Calculated properties

polar orthorhombic (Pca21) Hf0.5Zr0.5O2 with Sr on 3.12% of the cation sites and compensating vacancies on 1.56% of the O sites, clamped to the polar phase's (001) plane at +1% biaxial strain, in its own lowest orientation, one quasi-random Zr16Hf15SrO63 cell by r2SCAN+rVV10 → effective coordination number of Sr 6.3, mean bond length of Sr 2.446 Å, effective coordination number of Hf 6.6, mean bond length of Hf 2.131 Å, effective coordination number of Zr 6.6, mean bond length of Zr 2.146 Å